Computed values

Q: What does rev-vdW-DF2//r2SCAN+rVV10 give for an inhibitor layer of hexamethyldisilazane (bound by SiMe3(NHSiMe3) → Si2C6H18N* + ½ H2) on Ru(0001) (clean surface) (1.57 nm² cell) (remark: r2SCAN+rVV10 missed its lab check on layers' densities and losses; its electronic state is in doubt)?
A: The reaction energy per molecule for raising the grafting density from 1.9 to 2.5 nm⁻² is -0.26 eV.

Task: estimate the ωB97M-V//ωB97X-D3(BJ) result for the gas-phase dissociation WFCl5⁻ → WCl5 + F⁻ (remark: not checked against measurements; far from the other functionals).
Answer: reaction energy for dissociation at 0 K 4.67 eV

Q: What does r²SCAN give for an In atom (with a share of the trapped electrons; neighbours O at 2.14, 2.18, 2.32, 2.33 and 2.36 Å; nearest metal Ga at 2.64 Å; 5.54 Å from the defect) at an O vacancy holding one H (charge -1; as H on metal; the missing O was bonded to 2 In and 1 Ga; nearest metals In at 1.8 Å, In at 2.2 Å, Ga at 2.9 Å, Ga at 3.2 Å and Ga at 3.2 Å) in amorphous In-Ga oxide (In:Ga = 2:1) (remark: not checked against measurements; a learned potential made the glass; it may ionize in a larger cell; metals trap two of the electrons, and in HSE06 such forms are almost never as stable as charge +1; without the cell's charged background, about 0.2 eV higher per unit of positive charge; with the core hole its sign may differ)?
A: The initial-state In 1s core-level binding energy shift relative to the In average in the defect-free film is -0.13 eV and the defect-induced initial-state shift in the In 1s binding energy of the same atom is -0.04 eV.

Task: estimate the DD-RSH-CAM result for scandium-site molybdenum in cubic Sc2O3 (on the 8a site with 6 O neighbours at a mean 2.12 Å).
Answer: minimum Mo–O interatomic distance in charge state +3 1.90 Å, Mo dopant offset from the lattice site at q = +3 0.00 Å, minimum Mo–O interatomic distance in charge state +2 1.96 Å, Mo dopant offset from the lattice site at q = +2 0.00 Å, minimum Mo–O interatomic distance in charge state +1 2.01 Å and Mo dopant offset from the lattice site at q = +1 0.00 Å

Q: What does ωB97M-V/SMD//B3LYP-D4 give for the intermediate in the aqueous oxidation of the Si-Si bond of SiH2(OH)-SiH2SiH3 (a cluster model of silicon) by H2O2 (3 further explicit waters, etchant at 1 mol/L, multistep oxidation; at this point: adduct)?
A: The Wiberg bond index of the Si–Si bond to the leaving group is 0.90, the IAO atomic charge at the Si centre is 0.91 e and the IAO charge on the leaving Si is 0.13 e.

Q: What does r2SCAN on PBEsol geometries give for vacancies created by randomly removing Co atoms in CoAl (space group Pm-3m, No. 221) (11.8 per 100 lattice sites, or 24% of the Co sites)?
A: The approximate Co share of the projected DOS at the Fermi level is 94 % and the approximate Al share of the projected DOS at the Fermi level is 6 %.

Task: estimate the rev-vdW-DF2 with HSE06 band edges result for titanium-site sodium in rutile TiO2 (space group P4_2/mnm, No. 136) (with the pure elements as reservoirs) (remark: not checked against measurements).
Answer: energy of defect formation with the Fermi level at the gap centre 6.37 eV and energetically most favorable charge state, Fermi level halfway between VBM and CBM -3 e

Q: What does r²SCAN give for Ge (Fd-3m) with Te on 1.56% of the Ge sites (6.8×10²⁰ cm⁻³) (periodic array of neutral dopants, at the undoped r2SCAN lattice, no spin-orbit coupling, conduction band edge taken at L) (remark: the same calculation in HSE06 missed its lab check; the sampled k-points may miss some valleys)?
A: The increase in the absorption threshold energy on adding the same number of electrons to the undoped host in jellium is 0.624 eV, the optical mass of the pristine host at the same free-electron density with compensating jellium is 0.201 m_0 and the unscreened ħω_p (undoped host, same electron count, jellium background) is 3.06 eV.

Q: What does r2SCAN-D4//ωB97X-D3(BJ) give for the gas-phase dissociative electron attachment e⁻ + SiMe2(nPr) → SiMe(nPr) + CH3⁻ (remark: not checked against measurements)?
A: The thermochemical onset at 0 K is 2.91 eV.

Task: estimate the r²SCAN result for interstitial Ta in 4H-SiC (space group P63mc) (in its lowest form at each charge) (remark: not checked against measurements).
Answer: trace of the relaxation volume tensor for q = +1, EF at the VBM 18.9 Å³, Ω_rel for q = +1 with EF at the conduction-band minimum 19.3 Å³, formation energy shift per percent of tensile biaxial (001) strain, q = +1, at EF = EV -479 meV/%, strain derivative of the defect formation energy for uniaxial stress along [100] (tensile strain positive), charge state +1, EF at the VBM, minimum over defect orientations -198 meV/% and max. dE_f/dε over orientations (uniaxial stress ∥ [100], tensile ε > 0, q = +1, EF = E_VBM) -180 meV/%

Q: What does transition-state theory on r2SCAN+rVV10 give for the reaction [C4H9S]* + MoO2Cl2 → Cl* + [C4H9S]MoO2Cl at a full inhibitor layer of butanethiol (bound by BuSH → C4H9S* + ½ H2; 6.1 per nm²) on Co(0001) (clean surface) (1.47 nm² cell, gas at 10 Pa) (remark: not checked against measurements; from a constrained structure, not a true saddle; the top may be a constrained point on the way into the layer; with estimated vibrations)?
A: The Arrhenius parameter Ea for the rate constant from the adsorbed state at 400 °C is 2.40 eV, the base-10 logarithm of the Arrhenius A factor for reaction from the adsorbed precursor state in s⁻¹ at 400 °C is 12.2, the common logarithm of the forward reaction rate coefficient (per second, from the adsorbed state) at 400 °C is -5.8, the log10 of the reverse rate constant in s⁻¹ at 400 °C is 1.9 and the log10 of the reactive sticking probability at 400 °C is -19.2.

Q: What does r2SCAN+rVV10 give for aniline adsorbed on methylated amorphous SiO2 (a model of SiOCH), with 2.8 Si-CH3 and 1.4 OH per nm² (1.45 nm² cell) (remark: one patch of a glass that a learned potential made; the slab may have a lower form)?
A: The adsorption-induced change in cell dipole moment, positive with the positive end outward is 0.06 e Å, the ZPVE contribution to the adsorption energy is 0.06 eV and the ΔS_ads (harmonic, 250 °C, 1 bar) is -180 J/(mol K).

Q: What does r²SCAN give for an O atom (bonded to 1 Ga and 2 Zn; 3.50 Å from the defect) at interstitial H (charge +1; as a hydroxyl; nearest metals Ga at 2.5 Å, Zn at 2.5 Å, Zn at 2.7 Å, Ga at 2.8 Å and Ga at 3.0 Å) in amorphous InGaZnO4 (remark: such values missed their lab check; a learned potential made the glass; includes a lasting rearrangement of the glass)?
A: The ¹⁷O QCC (C_Q) is -2.93 MHz and the EFG asymmetry parameter η is 0.87.

Q: What does PBEsol + Boltzmann transport give for single S atom adsorbed on the fcc Rh(100) surface in each periodic cell (116 Å² surface cell) (remark: the same calculation in r2SCAN missed its lab check)?
A: The degree of diffuse electron scattering, 1 - p (0 when purely specular) is 0.559, the dρ/d(1/t) per surface in the thick-film limit is 3.75 μΩ cm nm, the cross section for diffuse scattering per defect is 20.6 Å² and the Δ(ρt) relative to the clean surface, per defect per nm² is 1.38 μΩ cm nm.

Task: estimate the HSE06 result for Nb_Mo with adjacent adsorbed H in monolayer 2H-MoTe2 without substrate (remark: the same atoms are lower as another defect; a lower bound, as the guest's own compounds aren't counted; not checked against measurements).
Answer: formation energy E_f (q = 0, Mo-rich, μ_Nb from bcc Nb, μ_H from H2 gas) -0.15 eV and formation energy E_f (q = 0, Te-rich, μ_Nb from bcc Nb, μ_H from H2 gas) -1.15 eV

Q: What does B2GP-PLYP-D3(BJ)//ωB97X-D3(BJ) give for dissociative electron attachment to gas-phase MoH5 yielding H⁻ and MoH4 (remark: not checked against measurements)?
A: The thermochemical onset at 0 K is 1.56 eV.

Q: What does PBEsol at r2SCAN's lattice give for Hf on Al's site next to Si on Al's site in theta-Al2O3 (space group C2/m) (charge -1, Cs symmetry)?
A: The average Si–O bond length over 3 bonds to the defect Si is 1.733 Å.

Q: What does HSE06 give for an O vacancy near the interface of monoclinic HfO2(001) on amorphous SiO2 (2.5 Å into the monoclinic HfO2 from interface 1, at a site bonded to 4 Hf) (remark: one site in one model)?
A: The total spin magnetisation in charge state -1 is 1 μB, the nearest Hf–Hf spacing across the vacancy for q = -1 is 3.24 Å and the largest Hirshfeld atomic magnetic moment, on Hf, in charge state -1 is 0.32 μB.

Task: estimate the PBE0-D3(BJ)/SMD//B3LYP-D4 with no outer waters result for the reaction [Ag(H2O)5]⁺ + I⁻ ⇌ [AgI(H2O)] + 4 H2O in aqueous solution (remark: the same calculation in ωB97M-V/SMD missed its lab check; the method's mean absolute error on like measurements is 8.8 log units; a structure keeps a stray imaginary mode).
Answer: log K for binding at 25 °C 15.7

Task: estimate the r2SCAN+rVV10//rev-vdW-DF2 result for the dissociation of adsorbed AlH(CH3) into adsorbed Al(CH3) and H on the Al/Ir-terminated IrAl(110) surface (remark: this method puts whole depositions too far uphill; a bond is so stretched that an adsorbate may be little more than its pieces).
Answer: energy of reaction with all species adsorbed separately -0.05 eV

Task: estimate the LC-ωPBE result for a threefold-coordinated N with a dangling bond (bonded to three Ga) near Si3N4/GaN interfaces on polar GaN faces (0.9 Å into the GaN from interface 2, the N face, (000-1), of GaN against Si3N4, total charge 0, reaction: N• + H2 → N-H + H) (remark: one path at one site in one model; the released atom ends up bonded, not free; an end point may not be fully relaxed; the path dips below its end; not checked against measurements).
Answer: final-state energy, EFS, with the bare neutral dangling bond and H2 in the gas phase as the energy zero -0.45 eV

Task: estimate the PBE0-D4//rev-vdW-DF2 result for solid Ni(C12H28NP2Se)2 (C12H28NP2Se has SMILES CC(C)P(N=P([Se-])(C(C)C)C(C)C)C(C)C) (molecular crystal, space group P21/c, 2 formula units per primitive cell) (remark: the same calculation in rev-vdW-DF2 missed its lab check on differences between like compounds; melting and decomposition are ignored; this method overstates metal-organics' vapor pressures, on average over tenfold).
Answer: log10 of the 25 °C saturation vapor pressure in Pa -8.6, log10 of the 275 °C saturation vapor pressure in Pa 4.2, log10 of the 325 °C saturation vapor pressure in Pa 5.5, log10 of the 375 °C saturation vapor pressure in Pa 6.5 and sublimation point at 1 Torr 482 K

Q: What does r²SCAN give for an O atom (bonded to 1 In and 1 Ga; to 2 In and 1 Ga without the defect; 2.72 Å from the defect) at interstitial H (charge -1; as H on metal; nearest metals In at 1.7 Å, In at 2.1 Å, Zn at 2.9 Å, Ga at 3.0 Å and In at 3.1 Å) in non-crystalline In–Ga–Zn oxide with [In]:[Ga]:[Zn] = 4:2:3 (remark: not checked against measurements; a learned potential made the glass; usually not the lowest form at this charge; without the cell's charged background, about 0.2 eV higher per unit of positive charge; with the core hole its sign may differ)?
A: The initial-state O 1s core-level binding energy shift relative to the O average in the defect-free film is -0.43 eV and the defect-induced initial-state shift in the O 1s binding energy of the same atom is -0.31 eV.

Task: estimate the PBEsol on r2SCAN geometries result for interstitial manganese (Mn_i) diffusion in TaSi2 (space group P6_222, No. 180).
Answer: magnetic moment of Mn at the transition state 0.0 μB